Within PBE+D3, a (11-20)-oriented CsICl2 surface [#166] (film 15.0 angstroms in thickness) is found to have an electron affinity of 3.53 eV. HfZrSSe3 [#6] was studied in PBE+D3(BJ), where its volume equals 23.7 Å³/atom. Within DFT-PBE, a (001)-oriented t-LaNbO4 surface (film 11.5 angstroms in thickness) is found to have an E_vac − E_VBM of 6.85 eV. a (10-10)-oriented TaCu surface [#166] (film 6.4 angstroms in thickness) was studied in DFT-PBEsol, where its specific surface energy equals 1.96 J m-2.